CoPdNi4 (space group C2/m) by DFT (r2SCAN) (remark: without LO-TO splitting) => highest Γ-point phonon frequency 282 cm-1
SrAlB2O6 (space group R-3) by MACE-MPA-0 (machine-learned potential) (remark: without LO-TO splitting) => highest Γ-point phonon frequency 1099 cm-1